Simulation summary

HSE06 gives triclinic Ca16N8SF7 in P-1 (remark: the magnetic order is undecided) a net magnetic moment μ of 0.03 μB per atom.
r²SCAN+rVV10 predicts that tetragonal SrCu2GeS4 in I-42m has a net magnetic moment μ of 0.00 μB per atom.